First-principles data

At the GFN1-xTB (tight binding) level, wurtzite SiGe shows a calculated direct band gap of 1.044 eV.
At the AM05 level, K₂ClBr (space group R3̄m) (-0.5% (0001) biaxial strain) shows an average volume per atom of 34 Å^3/atom.